At the r2SCAN+rVV10//rev-vdW-DF2 level, HCOO on Ir(111) in the presence of preadsorbed EtCp (1.9 ligands/nm²) (1.61 nm² surface supercell) (remark: the same calculation in rev-vdW-DF2 missed its lab check on clean surfaces; the clean surface's cell may differ in width) shows a change in E_ads with respect to the pristine surface (positive = less strongly bound) of 0.09 eV.
According to RPBE//rev-vdW-DF2, adsorbed CH2CCC on NiSi(111) (mixed Ni/Si termination, 13.0 Si/nm² preadsorbed) (1.16 nm² surface supercell) (remark: the same calculation in rev-vdW-DF2 missed its lab check on clean surfaces; the surface itself rearranges; the clean surface was searched harder than the layer) has a change in E_ads with respect to the pristine surface (positive = less strongly bound) of 1.06 eV.
According to optB88-vdW//rev-vdW-DF2, CoCl2 adsorbed on Al/Co-terminated CoAl(110) precovered with 3.3 CH3CH(CH2)CH3 per nm² (0.91 nm² cell) (remark: the same calculation in rev-vdW-DF2 missed its lab check on clean surfaces; it may split as it lands) has a change in E_ads with respect to the pristine surface (positive = less strongly bound) of -0.07 eV.
According to RPBE//rev-vdW-DF2, IrCl3 adsorbed on Si-terminated IrSi(011) (axes b < a < c) precovered with 3.8 N(CH3)2 per nm² (1.57 nm² surface supercell) (remark: the same calculation in rev-vdW-DF2 missed its lab check on clean surfaces; the layer rearranges into a higher form than its reference, and a lower one may exist; an adsorbed state may be short-lived; it may split as it lands; a bond is so stretched that an adsorbate may be little more than its pieces) has a change in E_ads with respect to the pristine surface (positive = less strongly bound) of 1.31 eV.
At the r2SCAN+rVV10//rev-vdW-DF2 level, Al(C2H5)3 adsorbed on Al-terminated γ-TiAl(110) precovered with 2.9 CH3CH(CH3)O per nm² (1.37 nm² surface supercell) (remark: the same calculation in rev-vdW-DF2 missed its lab check on clean surfaces; it may split as it lands; an adsorbed state may be short-lived; the slab's lower magnetic state isn't used; it binds differently on the clean surface) shows a change in E_ads with respect to the pristine surface (positive = less strongly bound) of 0.19 eV.
According to rev-vdW-DF2, Rh(Me-amd)(CO)2 adsorbed on Rh(111) precovered with 1.9 Me-amd per nm² (1.57 nm² cell, Me-amd: N,N'-dimethylacetamidinate) (remark: this method missed its lab check on clean surfaces; a ligand is bound by another atom than usual; it binds differently on the clean surface) has a change in E_ads with respect to the pristine surface (positive = less strongly bound) of 0.20 eV.
According to rev-vdW-DF2, H2(ads) on CO-precovered Ru(0001) with a CO areal density of 5.9 × 10^14 cm⁻² (1.02 nm² surface supercell) (remark: this method missed its lab check on clean surfaces; it may split as it lands) has a change in E_ads with respect to the pristine surface (positive = less strongly bound) of 0.02 eV.
According to optB88-vdW//rev-vdW-DF2, O* on Si-terminated PtSi(011) (b < a < c) pre-covered with 15.8 Si nm⁻² (1.58 nm² surface supercell) (remark: the same calculation in rev-vdW-DF2 missed its lab check on clean surfaces; the surface itself rearranges; the search may have missed a lower arrangement of the layer) has a change in E_ads with respect to the pristine surface (positive = less strongly bound) of -0.57 eV.
According to RPBE//rev-vdW-DF2, NH2NH adsorbed on Mo(110) precovered with 2.3 acac per nm² (1.75 nm² cell, acac: acetylacetonate) (remark: the same calculation in rev-vdW-DF2 missed its lab check on clean surfaces; the layer has a lower arrangement that the search missed; the clean surface's cell may differ in width) has a change in E_ads with respect to the pristine surface (positive = less strongly bound) of 0.62 eV.
According to r2SCAN+rVV10//rev-vdW-DF2, AlI3 adsorbed on the mixed aluminum/nickel-terminated (110) face of NiAl already covered with 8.5 CO species per square nanometer (0.94 nm² surface supercell) (remark: the same calculation in rev-vdW-DF2 missed its lab check on clean surfaces; it may split as it lands; it binds differently on the clean surface) has a change in E_ads with respect to the pristine surface (positive = less strongly bound) of 1.60 eV.
At the rev-vdW-DF2 level, H adatom on Si-terminated tetragonal MoSi2(112) at an H precoverage of 4.8 nm⁻² (1.65 nm² surface supercell) (remark: this method missed its lab check on clean surfaces; the clean surface's cell may differ in width) shows a change in E_ads with respect to the pristine surface (positive = less strongly bound) of 0.25 eV.
According to rev-vdW-DF2, SiHCl2 adsorbed on Co/Si-terminated CoSi(100) precovered with 1.9 (Cp) per nm² (1.56 nm² cell) (remark: this method missed its lab check on clean surfaces; the clean surface's cell may differ in width) has a change in E_ads with respect to the pristine surface (positive = less strongly bound) of -0.10 eV.
According to r2SCAN+rVV10//rev-vdW-DF2, HCl adsorbed on Ru/Si-terminated CsCl-type RuSi(110) precovered with 7.2 Cl per nm² (0.97 nm² surface supercell) (remark: the same calculation in rev-vdW-DF2 missed its lab check on clean surfaces; an adsorbed state may be short-lived; it binds differently on the clean surface) has a change in E_ads with respect to the pristine surface (positive = less strongly bound) of -0.13 eV.
At the optB88-vdW//rev-vdW-DF2 level, TaF5 on TaSi2(10-12) with Si termination and an Cl precoverage of 7.9 per nm² (1.53 nm² surface supercell) (remark: the same calculation in rev-vdW-DF2 missed its lab check on clean surfaces; the surface itself rearranges; the layer rearranges into a lower form than its reference; may include a further rebuilding of the surface; it binds differently on the clean surface) shows a change in E_ads with respect to the pristine surface (positive = less strongly bound) of 0.27 eV.
At the RPBE//rev-vdW-DF2 level, SiH3Cl adsorbed on Si-terminated CoSi2(111) with 4.0 Cp groups per nm² adsorbed beforehand (1.49 nm² surface supercell) (remark: the same calculation in rev-vdW-DF2 missed its lab check on clean surfaces; the layer has a lower arrangement that the search missed; the clean surface's cell may differ in width) shows a change in E_ads with respect to the pristine surface (positive = less strongly bound) of 0.07 eV.
According to r2SCAN+rVV10//rev-vdW-DF2, CH adsorbed on Si-terminated tetragonal WSi2(112) precovered with 4.8 Cl per nm² (1.24 nm² cell) (remark: the same calculation in rev-vdW-DF2 missed its lab check on clean surfaces; the surface itself rearranges) has a change in E_ads with respect to the pristine surface (positive = less strongly bound) of 0.11 eV.
At the r2SCAN+rVV10//rev-vdW-DF2 level, AlCl3 adsorbed on Al/Sc-terminated Al3Sc(111) precovered with 2.5 Me-amd per nm² (2.03 nm² cell, Me-amd: N,N'-dimethylacetamidinate) (remark: the same calculation in rev-vdW-DF2 missed its lab check on clean surfaces; the layer rearranges into a higher form than its reference, and a lower one may exist; the clean surface's cell may differ in width) shows a change in E_ads with respect to the pristine surface (positive = less strongly bound) of -0.17 eV.
According to r2SCAN+rVV10//rev-vdW-DF2, AlH(CH3) adsorbed on Al-terminated RuAl(100) precovered with 2.5 Me-amd per nm² (1.61 nm² cell, Me-amd: N,N'-dimethylacetamidinate) (remark: the same calculation in rev-vdW-DF2 missed its lab check on clean surfaces; the clean surface's cell may differ in width) has a change in E_ads with respect to the pristine surface (positive = less strongly bound) of -0.24 eV.
At the rev-vdW-DF2 level, SiH3N(CH3)2 adsorbed on Si-terminated C54-TiSi2(111) precovered with 10.3 Cl per nm² (1.36 nm² cell) (remark: this method missed its lab check on clean surfaces; the surface itself rearranges; the layer rearranges into a lower form than its reference; it may split as it lands; an adsorbed state may be short-lived; the layer has a lower arrangement that the search missed; may include a further rebuilding of the surface; it binds differently on the clean surface) shows a change in E_ads with respect to the pristine surface (positive = less strongly bound) of 0.53 eV.
At the r2SCAN+rVV10//rev-vdW-DF2 level, SiH2Cl2 on Mo3Si(110) with Si termination and an Mo precoverage of 17.7 per nm² (1.35 nm² surface supercell) (remark: the same calculation in rev-vdW-DF2 missed its lab check on clean surfaces; an adsorbed state may be short-lived; it may split as it lands; it binds differently on the clean surface) shows a change in E_ads with respect to the pristine surface (positive = less strongly bound) of 0.27 eV.
According to rev-vdW-DF2, SiH3N(CH3)2 adsorbed on Si-terminated MnP-type RhSi(011) (axes b < a < c) precovered with 3.8 N(CH3)2 per nm² (1.58 nm² surface supercell) (remark: this method missed its lab check on clean surfaces; an adsorbed state may be short-lived; it may split as it lands; it binds differently on the clean surface) has a change in E_ads with respect to the pristine surface (positive = less strongly bound) of 1.41 eV.
According to r2SCAN+rVV10//rev-vdW-DF2, PF3 adsorbed on (110)-oriented, Al/Rh-terminated RhAl after prior adsorption of 7.9 P atoms per nm² (1.01 nm² surface supercell) (remark: the same calculation in rev-vdW-DF2 missed its lab check on clean surfaces; the layer has a lower arrangement that the search missed; the search may have missed a lower arrangement of the layer; it binds differently on the clean surface) has a change in E_ads with respect to the pristine surface (positive = less strongly bound) of 1.67 eV.
According to rev-vdW-DF2, SiH3CH3 adsorbed on Si-terminated NbSi2(10-12) precovered with 7.8 CH3 per nm² (1.53 nm² cell) (remark: this method missed its lab check on clean surfaces; the surface itself rearranges; may include a further rebuilding of the surface; it binds differently on the clean surface) has a change in E_ads with respect to the pristine surface (positive = less strongly bound) of 0.60 eV.